DFT results

We ran r2SCAN on Si4C4HF (P3m1) and found that its average volume per atom is 10.5 Å³/atom.
When Nd2PdPb (I4/mcm) is calculated with r2SCAN, the average volume per atom is 28.1 Å³/atom.
We ran r²SCAN+rVV10 on F7PtTi (Ccce) and found that its average volume per atom is 14.9 Å³/atom.
When Hg2O5Zn3 (P-3m1) is calculated with r²SCAN+rVV10, the average volume per atom is 11.2 Å³/atom.
We ran r2SCAN on B2Mg5 (P-6m2) and found that its average volume per atom is 16.7 Å³/atom.
We ran r2SCAN on Ru2WO6 (C2/m) and found that its average volume per atom is 10.4 Å³/atom.
We ran r2SCAN on lithiated spinel LiO2V and found that its average volume per atom is 8.7 Å³/atom.
We ran r²SCAN+U on CeCl6CoIn (Pnn2) and found that its average volume per atom is 28.5 Å³/atom.
When Nb2OTe2 (P2/m) is calculated with r²SCAN+rVV10, the average volume per atom is 22.7 Å³/atom.
We ran r²SCAN+rVV10 on P2Se3 (P21/c) and found that its average volume per atom is 25.3 Å³/atom.
When CMoV (Pca21) is calculated with r2SCAN, the average volume per atom is 11.6 Å³/atom.
We ran r²SCAN+U+rVV10 on BiCuNi2O6 (Pnnm) and found that its average volume per atom is 10.9 Å³/atom.